First-principles data

formula	symmetry	case	theory	result
AlGa2P3	P3m1, No. 156	(11-20) face, thickness t = 5.8 Å	PBE	calculated energy band gap 0.54 eV
V3Cr	Fm-3m	-	PBEsol	density of states N(E) averaged over approximately E_F ± 0.4 eV 1.268 states/eV per atom; orientationally averaged unscreened plasma frequency 7.838 eV; product of resistivity and electron mean free path, averaged over directions 3.988 10⁻¹⁶ Ω m²